Task: estimate the HSE03 result for Li2LuAlO4 (I-42m).
Answer: calculated smallest direct gap 6.408 eV

Task: estimate the r2SCAN+D3(BJ)-ATM result for Sr2AlAsO6 (Fm-3m, no. 225) (+1% uniaxial strain along [111]).
Answer: mean atomic volume 10.7 Å^3/atom

Task: estimate the PET-OMat-S (machine-learned potential) result for BaMg2AgIn (I4mm, no. 107).
Answer: wavenumber of the lowest-lying optical phonon at the Brillouin zone centre (negative if imaginary) 70.36 cm^-1

Q: What does r2SCAN give for Sn2GeSTe2 (P3m1) (at 8 GPa) (remark: without LO-TO splitting)?
A: The ω_max(Γ) is 220 cm^-1.

Task: estimate the r2SCAN result for Zr4PtCu (I422).
Answer: near-Fermi-level density of states (DOS, window half-width ≈ 0.2 eV) 0.991 states/eV per atom, orientationally averaged unscreened plasma frequency 3.086 eV, ħω_p,ab 2.846 eV, c-axis Drude plasma frequency 3.518 eV, product of resistivity and electron mean free path, averaged over directions 15.06 10⁻¹⁶ Ω m² and product of resistivity and electron mean free path in the ab plane 17.65 10⁻¹⁶ Ω m²

Task: estimate the SevenNet-0 (machine-learned potential) result for Mg9InSn2 (P4/mmm).
Answer: wavenumber of the lowest-lying optical phonon at the Brillouin zone centre (negative if imaginary) 39.68 cm^-1

Q: What does HSE06 give for BaSbAs (Amm2, no. 38) (at 3 GPa)?
A: The mean atomic volume is 30.5 Å^3/atom.

Task: estimate the WC+SOC result for MgScCu2Ga2 (P-3m1, no. 164).
Answer: near-Fermi-level density of states (DOS, window half-width ≈ 0.2 eV) 0.446 states/eV per atom

Q: What does HSE06 give for Nb5Ir (Cmmm, no. 65)?
A: The mean atomic volume is 17.0 Å^3/atom.

Task: estimate the r2SCAN+rVV10 result for In2GaAlP4 (P-4m2) (remark: doubtful: it includes the strain energy of another functional's geometry).
Answer: ΔEf -0.46 eV/atom

Task: estimate the PBEsol result for BaCaZnTe3 (Cmcm) (+2.25% shear strain between [001] and [100]) (remark: without LO-TO splitting).
Answer: ω_max(Γ) 207 cm^-1

Q: What does optB88-vdW give for Sc2Ni5RhB4 (Cmmm, no. 65)?
A: The mean atomic volume is 10.9 Å^3/atom.